Computed values

When Sc₂PbSe₄ (No. 62) is calculated with DFT-PBE, the hole mass (harmonic mean over directions) is 0.503 m_e.
We ran DFT-PBEsol on In₂GaAlO₆ (No. 8) and found that its hole mass (harmonic mean over directions) is 2.646 m_e.
We ran DFT-PBEsol on a sheet of SnSe (remark: doubtful) and found that its hole mass (harmonic mean over directions) is 0.082 m_e.
We ran DFT-PBEsol on an isolated sheet of germanium selenide and found that its hole mass (harmonic mean over directions) is 0.112 m_e.
When CuGa₂Al₃O₈ (No. 1) is calculated with BLYP, the hole mass (harmonic mean over directions) is 6.088 m_e.
We ran DFT (r2SCAN) on GaAl₅P₃As₃ (No. 156) and found that its hole mass (harmonic mean over directions) is 0.324 m_e.
We ran DFT-PBE on Pb₃ZrTi₂O₉ (No. 65) (at 6 GPa) and found that its hole mass (harmonic mean over directions) is 0.461 m_e.
When SiO2 (P6222) (-3% uniaxial strain along [1-100]) is calculated with DFT-PBE, the hole mass (harmonic mean over directions) is 2.323 m_e.
We ran DFT-PBE on lonsdaleite (carbon) (No. 194) (-2% biaxial strain in the (0001) plane) and found that its hole mass (harmonic mean over directions) is 0.455 m_e, its energy relative to the unstrained cell is 20.05 meV/atom and its mean in-plane stress, positive in tension is -28.15 GPa. When unstrained C (diamond, Fd-3m) is measured, the hole mass is 0.75 m_e (300 K, density-of-states).
When rutile zinc fluoride (+0.8% uniaxial strain along [100]) is calculated with optB88-vdW (remark: doubtful), the hole mass (harmonic mean over directions) is 3.025 m_e.
When InGa₂AlO₆ (No. 146) (-1% uniaxial strain along [11-20]) is calculated with DFT-PBEsol (remark: doubtful), the hole mass (harmonic mean over directions) is 1.592 m_e.
We ran r2SCAN+D3(BJ) on protactinium oxytribromide (No. 12) (remark: doubtful) and found that its hole mass (harmonic mean over directions) is 2.194 m_e.